{"compound": "InGaZnO4 (R3m) doped with germanium to 7.7×10²⁰ atoms/cm³ (6.25% of the indium sites)", "system": "crystalline, separate Ga and Zn layers, periodic dopants (q = 0), undoped r2SCAN cell, w/o SOC", "method": "TASK on r2SCAN geometries", "remark": "not checked against measurements", "E_F relative to the CB edge [eV]": 0.913}